DFT results

- Ba3Ir2Zn7 (I4/mmm), face: (0 0 1): a learned potential, on slabs that it relaxed and DFT didn't mean surface energy γ of the equilibrium morphology (slabs relaxed by ML force field, not by DFT) 0.71 J m⁻², fractional contribution of the dominant facet family to the Wulff surface area, using MLFF-relaxed rather than DFT-relaxed slabs 44 %, Wulff shape flatness (MLIP-relaxed slabs, no DFT relaxation) 1.76, elongation of the Wulff construction from slabs optimized with a machine learning interatomic potential but not with DFT 1, ECS sphericity from MLFF-relaxed slabs without DFT relaxation 0.87, A({001})/A_total in the Wulff construction (slabs relaxed by MLIP only, not DFT) 44.1 %